DFT results

Compound	Case	Method	Remark	Result
the reaction HCOOH* → HCOO* + H* on Ir(111) precovered with 2.5 Me-amd per nm²	1.61 nm² cell, Me-amd: N,N'-dimethylacetamidinate	r2SCAN+rVV10//rev-vdW-DF2	the same calculation in rev-vdW-DF2 missed its lab check on clean surfaces' barriers; the barrier may be too high, as the path starts above the reactants' lowest state; any barrier to entering the layer is left out	energy of the transition state relative to the gas-phase reactant -0.65 eV
C interstitial near the nitrided SiO₂/4H-SiC interface on the polar faces	0.6 Å into the amorphous SiO2 from interface 2, the C face, (000-1), of 4H-SiC against nitrided SiO2, bonded to 2 C at charge +2, bonded to 1 C + 3 Si at charge -2	HISS	one site in one model; includes a wider rearrangement of the stack; its rebonding leaves an atom further out short of a bond; the defect moves or rebonds away from this site; not converged with the cell's size; the same calculation in HSE06 missed its lab check	transition level above valence band of 4H-SiC (+1/0) 1.76 eV